Calculated properties

Calculations on MgHfTiO5 in Cmc21 ((001) biaxial strain, ε = +2.4%) with SCAN+rVV10 yield a calculated bandgap energy of 3.5 eV.
With PBEsol, we obtain for ZrV3O6 in R-3 (keeping the ZrNb3O6 lattice) (remark: doubtful: the run may have ended in a false, metastable or unconverged electronic or spin state) a calculated bandgap energy of 0.0 eV.
Calculations on TiNb2Ru4Al in R-3m (ordered R-3m structure with 50% unlike-atom pairs) with HSE06 yield a calculated bandgap energy of 0.0 eV.
Calculations on RuCo6 in C2/m ((100) biaxial strain, ε = +1%) with PBEsol+DMFT yield a calculated bandgap energy of 0.0 eV.
Calculations on Li2PbI4 in Imma with PBEsol yield a calculated bandgap energy of 1.1 eV.
Calculations on In4NPSb2 in P3m1 (keeping the In4NPAs2 lattice) with HSE06 yield a calculated bandgap energy of 0.0 eV.
Calculations on Cu3AsTe4 in I-42m (shear strain of +3% between the [110] and [001] directions) with optB88-vdW yield a calculated bandgap energy of 0.0 eV.
With r2SCAN, we obtain for Mn2Fe3Al in P4/mmm (keeping the Ti2Fe3Al lattice) a calculated bandgap energy of 0.0 eV.
Calculations on BaBi2HfO6 in R3 (shear strain of +1.5% between the [0001] and [1-100] directions) with r2SCAN+rVV10 yield a calculated bandgap energy of 3.3 eV.
Calculations on ScAl3N4 in Amm2 (chemically ordered, Amm2) with HSE06 yield a calculated bandgap energy of 4.2 eV.
Calculations on NiAs-type TiTe in P63/mmc (at 4.5 GPa) with optB86b-vdW yield a calculated bandgap energy of 0.0 eV.
Calculations on BaLa2Hg4 in Immm (keeping the BaSr2Hg4 lattice) with r2SCAN+SOC yield a calculated bandgap energy of 0.0 eV.
With LDA, we obtain for chromium selenide bromide (CrSeBr) in C2/m (keeping the CrTeBr lattice) a calculated bandgap energy of 0.6 eV.
With HSE06, we obtain for CdPb4S4Se in R3m a calculated bandgap energy of 1.0 eV.
With LDA, we obtain for Ga5AlB2N8 in P3m1 (P = 12 GPa) a calculated bandgap energy of 3.1 eV.
With LDA, we obtain for Ca2MgNi4Al3 in P-4m2 (keeping the Ca2MgPt4Al3 lattice) a calculated bandgap energy of 0.0 eV.
Calculations on VBr2Cl in Ama2 with r2SCAN+rVV10 (remark: doubtful: the gap is so narrow that the bands may be crossed or inverted) yield a calculated bandgap energy of 0.0 eV.
Calculations on Cd5MgTe5S in Cm (on the lattice of Ca5MgTe5S) with HSE06 yield a calculated bandgap energy of 0.9 eV.
With HISS, we obtain for MnCuCo4Sn2 in P4/mmm ((001) biaxial strain, ε = -0.75%) (remark: doubtful: it relaxed to a cell whose proportions differ from the given one's by over 8%) a calculated bandgap energy of 0.0 eV.
Calculations on GaSCl in Amm2 ((001) biaxial strain, ε = +1.5%) with HSE06+D3 yield a calculated bandgap energy of 3.8 eV.
With MN12-SX, we obtain for carbon ditelluride (CTe2) in P42/mnm (P = 8 GPa) a calculated bandgap energy of 0.0 eV.
With HSE06, we obtain for In3GaPAs3 in Cm ((001) biaxial strain, ε = +1%) a calculated bandgap energy of 0.5 eV.
Calculations on mercury sulfide (HgS) in R3m with HSE06 yield a calculated bandgap energy of 0.4 eV. Experimentally, HgS (α, P3121) has a band gap of 2.03 eV (direct).
With DD-RSH-CAM, we obtain for post-aragonite calcium carbonate (P = 4 GPa) a calculated bandgap energy of 8.7 eV.
With HSE06, we obtain for MgAu2CoC in P4/mmm (on the lattice of MgRh2CoC) a calculated bandgap energy of 0.0 eV.
With HSE12s+SOC, we obtain for Ag5PdAl9 in R3 a calculated bandgap energy of 0.0 eV.
With SCAN, we obtain for SbNiF6 in R-3 (P = 6 GPa) a calculated bandgap energy of 0.0 eV.
With PBEsol+D3, we obtain for C18H14O2Se2 in P-1 (P = 4 GPa) a calculated bandgap energy of 0.4 eV.
Calculations on MgZrIrIn in F-43m with HSEsol yield a calculated bandgap energy of 1.2 eV.
With PBEsol+DMFT, we obtain for La3Ni2N3P2 in I4/mmm a calculated bandgap energy of 0.0 eV.
Calculations on SnV2S6 in C2/m (no spin) with rev-vdW-DF2 yield a calculated bandgap energy of 0.0 eV.
Calculations on PdGeS in Pca21 with r2SCAN yield a calculated bandgap energy of 0.3 eV.